Computed values

[r²SCAN+rVV10] SnIn₂Se (I4̄2d), neutral vacant indium site (Va_In), In-rich: E_form = 1.51 eV
[DFT (r2SCAN)] SnAg₂SrS₄ (I222): ΔE for the lowest-energy site swap of two unlike atoms = 0.72 eV